DFT results

Crystal	Space group	Theory	Remark	Result
Al7N2P2As3	Cm	r²SCAN+rVV10	-	average volume per atom 17.7 Å^3/atom
SnSc2YC	P4/mmm, tetragonal	MACE-MPA-0 (machine-learned potential)	without LO-TO splitting	highest optical phonon frequency at Γ 377 cm-1